Calculations on orthorhombic YMg5Pd3Zn3 in No. 44 with PET-OMat-S (machine-learned potential) yield a V/N of 17.9 Å3/atom.